First-principles data

LiBaAlV2Si3O12 (P2_1) | r2SCAN+U | volume per atom 11.7 Å³/atom
Cs2KBi (P63/mmc), temperature: 300 | r2SCAN+rVV10 | lattice thermal conductivity along the c axis at 300 K (BTE, r2SCAN) 0.51 W m⁻¹ K⁻¹
Mg2Ga2(CN2)5 (P-1) | r2SCANh | computed Eg 3.83 eV
YAgSnTe3 (Imm2) | HSEsol | net spin moment 0.00 μB/atom
Pd12P2H5 (P4mm), temperature: 300 | PET-MAD, anharmonic (SCPH), on a structure that the potential relaxed and DFT didn't | lowest static mode wavenumber in the superlattice at 300 K from SCPH using a machine-learned force field 12 cm-1 | lowest static phonon frequency among unit-cell-doubling modes at 300 K from SCPH using a machine-learning interatomic potential 12 cm-1 | anharmonicity measure σ including zero-point motion at 300 K from SCPH with a machine-learned potential 0.55 | vibrational contribution to the free energy at 300 K by SCPH with a machine-learned force field (MLFF) -1.0 meV per atom | dynamical stabilization temperature (SCPH, machine-learned potential) 0.0 K | anharmonicity measure σ^A at 300 K without zero-point motion (SCPH, machine-learned potential) 0.43
Al10Si2P7 (I-4m2) | r²SCAN | enthalpy of formation -0.49 eV atom⁻¹
KNaNb2O6 (R3) | r²SCAN | static dielectric constant 45.1; vs experiment: K0.5Na0.5NbO3 (alloy, Amm2): static permittivity = 400 (ceramic, hot isostatically pressed, 99.78% dense)
NaSc2ZrO2N2 (R-3m) | GGA-PBEsol | volume per atom 11.5 Å³/atom
ErNbRu2 (Fm-3m) | Meep, on r2SCAN | wire-grid polarizer extinction ratio at 365 nm 45.4 dB | pass-axis transmittance of the wire grid at 365 nm 61 %
SrCu4O8 (P4/m), temperature: 300 | Boltzmann equation in PET-MAD, on a structure that the potential relaxed and DFT didn't | mean lattice thermal conductivity κL at 300 K (BTE, machine learning potential) 4.44 W m⁻¹ K⁻¹ | maximum directional lattice thermal conductivity κ_lat at T = 300 K (BTE with MLIP force constants) 12.09 W m⁻¹ K⁻¹ | lowest directional lattice thermal conductivity at 300 K from the Boltzmann transport equation with a machine-learning interatomic potential 0.61 W m⁻¹ K⁻¹ | MLIP-based Boltzmann-transport lattice thermal conductivity anisotropy (highest/lowest direction) at 300 K 19.70 | Tr(κL)/3 of the isotope-pure crystal at 300 K from the phonon Boltzmann equation with an ML interatomic potential 4.52 W m⁻¹ K⁻¹ | avg. phonon linewidth/frequency (300 K, BTE, ML potential) 5.70 %
Ca2InGa2Si3O12F (P21/m) | r²SCAN | modulus of rigidity (G) 56 GPa | Young's modulus (Y) 145 GPa
AlWO4 (Cmmm), temperature: 300 | Boltzmann equation in r2SCAN+U (remark: without scattering by spins) | orientation-averaged phonon thermal conductivity at T = 300 K from r²SCAN+U Boltzmann transport calculations 19.03 W m⁻¹ K⁻¹ | lowest directional κL at 300 K (r²SCAN+U) 16.84 W m⁻¹ K⁻¹ | r2SCAN+U anisotropy ratio (max/min) of the lattice thermal conductivity at 300 K 1.3
AgCuB2Se4 (P2221) | r²SCAN | lattice thermal conductivity along the a axis at 300 K from the Boltzmann transport equation with r2SCAN 0.94 W m⁻¹ K⁻¹ | κL along b at 300 K (r2SCAN, phonon BTE) 0.90 W m⁻¹ K⁻¹ | lattice thermal conductivity along the c axis at 300 K (BTE, r2SCAN) 1.02 W m⁻¹ K⁻¹ | phonon mean free path at 50% cumulative lattice thermal conductivity at 300 K (BTE, r2SCAN) 14.5 nm | isotopically pure average lattice thermal conductivity at 300 K (r2SCAN, BTE) 0.98 W m⁻¹ K⁻¹ | 4ph scattering rate Γ_4ph normalised by the total rate for heat-carrying modes at 300 K (BTE with r2SCAN force constants) 18.2 %
Y4Sb3Te5 (Pmm2) | r2SCAN+rVV10 | enthalpy of formation -1.33 eV atom⁻¹
TiV2O6 (Pnnm) | r2SCAN+U | enthalpy of formation -2.73 eV atom⁻¹
Au3NbTe4 (P-43m), temperature: 300, mass of: Nb, mass: 180.9 | Boltzmann equation in r2SCAN+rVV10, with Nb's mass set to 180.9 | r2SCAN Boltzmann-transport lattice thermal conductivity κ_lat at 300 K, averaged over x, y and z, with the mass of one element artificially changed 2.47 W m⁻¹ K⁻¹ | phonon thermal conductivity κph in the highest-κ direction at 300 K, from the Boltzmann equation with r2SCAN and a modified mass for one element 2.47 W m⁻¹ K⁻¹ | κ_lat along the lowest-conductivity axis (T = 300 K, BTE, r²SCAN, mass of one atomic species changed) 2.47 W m⁻¹ K⁻¹ | lattice thermal conductivity anisotropy κ_max/κ_min at 300 K with one element's mass changed (BTE, r2SCAN) 1.00 | isotopically pure average lattice thermal conductivity at 300 K (r2SCAN, BTE, one element's mass changed) 2.47 W m⁻¹ K⁻¹ | r²SCAN BTE mode-averaged phonon linewidth normalized by frequency at 300 K with mass substitution on one element 1.99 %